* NaAgV<sub>2</sub>O<sub>4</sub>F<sub>4</sub> (P2/c, monoclinic), Pb<sub>Ag</sub>, 1 in 4: PBEsol total spin magnetic moment of the cell 1 μ_B, maximum atom-resolved spin moment 0.254 μ_B
* chalcopyrite CuAlTe<sub>2</sub>, Co<sub>Al</sub>, 1 in 8: PBEsol total spin magnetic moment of the cell 2.001 μ_B, maximum atom-resolved spin moment 1.617 μ_B
* Sr<sub>3</sub>AlO<sub>4</sub>F (I4/mcm, tetragonal), Ge<sub>Al</sub>, 1 in 4: r2SCAN total spin magnetic moment of the cell 1.002 μ_B, maximum atom-resolved spin moment 0.191 μ_B
* ilmenite NiTiO3 (R-3), Sc substituting for Ni, 12.5% Sc: PBEsol (remark: not the ground state) total spin magnetic moment of the cell 13 μ_B, maximum atom-resolved spin moment 1.463 μ_B
* BaMnFeP<sub>2</sub> (I-4m2, tetragonal), S<sub>P</sub>, 1 in 10: PBEsol (remark: doubtful) total spin magnetic moment of the cell 2.835 μ_B
* Ti<sub>2</sub>Pt<sub>2</sub>GaSb (I-42d, tetragonal), vanadium incorporated on the Ti sublattice, 1 in 8: r2SCAN total spin magnetic moment of the cell 1 μ_B, maximum atom-resolved spin moment 1.581 μ_B
* 1T-SnSe<sub>2</sub> (P-3m1, trigonal), Cu<sub>Sn</sub>, 1 in 9: LDA (remark: doubtful) total spin magnetic moment of the cell 0.127 μ_B, maximum atom-resolved spin moment 0.024 μ_B
* Cu2ZnSiS2Se2 (C2), Ni substituting for Cu, 1 in 8: PBEsol total spin magnetic moment of the cell 0.905 μ_B, maximum atom-resolved spin moment 0.555 μ_B
* BaMnP2S8 (P-3), Ti substituting for P, 1 in 6: PBEsol (remark: doubtful: the moment doesn't fit the electron count, so bands are partly filled on this k-mesh) total spin magnetic moment of the cell 8.291 μ_B, maximum atom-resolved spin moment 2.504 μ_B
* OsSi2 (Cmce), Co substituting for Os (site 1 of 2), 1 in 16: r2SCAN total spin magnetic moment of the cell 1 μ_B, maximum atom-resolved spin moment 0.617 μ_B
* CmSe<sub>2</sub> (P4/nmm, tetragonal), Te<sub>Se</sub> (8-fold site), 1 in 16: PBEsol total spin magnetic moment of the cell 54.99 μ_B, maximum atom-resolved spin moment 6.657 μ_B
* In<sub>3</sub>AlAs<sub>2</sub>Sb<sub>2</sub> (Pmm2, orthorhombic), In<sub>Sb</sub><sup>×</sup> (next to 4 In), 32-atom cell: B1WC (remark: doubtful) total spin magnetic moment of the cell 0.001 μ_B
* perovskite CuSeO<sub>3</sub> (Pnma, orthorhombic), Te<sub>Se</sub>, 25% Te: r2SCAN total spin magnetic moment of the cell 4 μ_B, maximum atom-resolved spin moment 0.655 μ_B
* Cd<sub>4</sub>Hg<sub>3</sub>S<sub>6</sub>Se (P1, triclinic), Sb<sub>S</sub> (site 6 of 6), 1 in 12: r2SCAN (remark: doubtful) total spin magnetic moment of the cell 0.330 μ_B, maximum atom-resolved spin moment 0.077 μ_B
* RbP<sub>2</sub>H<sub>3</sub>O<sub>6</sub> (P-1, triclinic), Se<sub>P</sub> (site 2 of 2), 1 in 4: mBEEF total spin magnetic moment of the cell 1 μ_B, maximum atom-resolved spin moment 0.241 μ_B
* BaCoSi (P4/nmm), neutral Ba interstitial, 24-atom cell: r2SCAN (remark: doubtful) total spin magnetic moment of the cell 1.655 μ_B
* Mg<sub>2</sub>GeSiN<sub>4</sub> (Pmn2<sub>1</sub>, orthorhombic), Bi<sub>Si</sub>, 1 in 4: PBEsol+U total spin magnetic moment of the cell 0.995 μ_B, maximum atom-resolved spin moment 0.197 μ_B
* SrAsH (R3m, rhombohedral), V<sub>H</sub><sup>×</sup>, 48-atom cell: r2SCAN (remark: doubtful) total spin magnetic moment of the cell 0.500 μ_B, maximum atom-resolved spin moment 0.272 μ_B
* Sr<sub>4</sub>P<sub>2</sub>ClBr (P2/m, monoclinic), V<sub>P</sub><sup>×</sup> (site 1 of 2), 32-atom cell: DD-RSH-CAM (remark: doubtful) total spin magnetic moment of the cell 0.500 μ_B, maximum atom-resolved spin moment 0.010 μ_B
* cooperite (PtS), Si<sub>S</sub>, 1 in 16: PBEsol (remark: doubtful: the moment doesn't fit the electron count, so bands are partly filled on this k-mesh) total spin magnetic moment of the cell 0.764 μ_B, maximum atom-resolved spin moment 0.061 μ_B
* ZnGeO<sub>3</sub> (Pnma, orthorhombic), P<sub>Zn</sub>, 25% P: LDA total spin magnetic moment of the cell 0.915 μ_B, maximum atom-resolved spin moment 0.402 μ_B
* orthorhombic GdNiO<sub>3</sub>, S<sub>O</sub> (4-fold site), 1 in 24: HSE06 (remark: doubtful) total spin magnetic moment of the cell 64 μ_B
* Ba<sub>2</sub>AuP (R3m, rhombohedral), Si<sub>P</sub>, 1 in 7: r2SCAN total spin magnetic moment of the cell 1 μ_B, maximum atom-resolved spin moment 0.142 μ_B
* α-MoO3 (Pnma), Au substituting for Mo, 12.5% Au: r²SCAN+rVV10 total spin magnetic moment of the cell 1 μ_B, maximum atom-resolved spin moment 0.839 μ_B
* Al<sub>3</sub>B<sub>2</sub>N<sub>5</sub> (R3m, rhombohedral), V<sub>N</sub><sup>×</sup> (site 2 of 5), 40-atom cell: r²SCAN+rVV10 (remark: doubtful) total spin magnetic moment of the cell 0.125 μ_B, maximum atom-resolved spin moment 0.012 μ_B
* Na<sub>5</sub>H<sub>4</sub>F (R-3m, rhombohedral), Na<sub>i</sub><sup>×</sup>, 30-atom cell: r²SCAN+D4 (remark: doubtful) total spin magnetic moment of the cell 0.125 μ_B, maximum atom-resolved spin moment 0.007 μ_B
* BiCrF<sub>6</sub> (R-3, rhombohedral), Li<sub>i</sub><sup>×</sup>, 32-atom cell: PBEsol total spin magnetic moment of the cell 13 μ_B, maximum atom-resolved spin moment 2.679 μ_B
* LiF<sub>2</sub>H (R-3m, rhombohedral), V<sub>Li</sub><sup>×</sup>, 32-atom cell: PBEsol total spin magnetic moment of the cell 1 μ_B, maximum atom-resolved spin moment 0.085 μ_B
* PbSe2 (I4/mcm), Mn substituting for Pb, 1 in 8: BLYP total spin magnetic moment of the cell 5 μ_B, maximum atom-resolved spin moment 4.359 μ_B
* SrMnTeO6 (P312), neutral Sr interstitial, 27-atom cell: r²SCAN+rVV10 total spin magnetic moment of the cell 11 μ_B, maximum atom-resolved spin moment 3.387 μ_B
* Ba<sub>2</sub>PoMnO<sub>6</sub> (Fm-3m, cubic), Mn<sub>i</sub><sup>×</sup>, 40-atom cell: PBEsol (remark: not the ground state; doubtful: the moment doesn't fit the electron count, so bands are partly filled on this k-mesh) total spin magnetic moment of the cell 17.52 μ_B, maximum atom-resolved spin moment 3.127 μ_B
* MgZn<sub>3</sub>S<sub>4</sub> (Cm, monoclinic), Ga<sub>Zn</sub> (site 1 of 3), 1 in 12: HSE06 (remark: doubtful) total spin magnetic moment of the cell 0.500 μ_B, maximum atom-resolved spin moment 0.143 μ_B